Calculated properties

initially bare CoSi2(111), ending in a Si-Co-Si trilayer, after adsorbing 0.9 Cl per nm², reaction HCl(g) → Cl(surface) + 1/2 H2(g), 1.10 nm² cell by rev-vdW-DF2//r2SCAN+rVV10 (remark: not checked against measurements) => mean energy of reaction for building up this coverage from zero -0.99 eV
reactant complex of the gas-phase oxidative addition Rh(EtCp)(CO) + SiH2Cl2 → RhH(SiHCl2)(EtCp)(CO), multiplicity = 1 by ωB97M-V//ωB97X-D3(BJ) (remark: not checked against measurements) => ΔH(298 K) relative to separated reactants -80.7 kJ mol⁻¹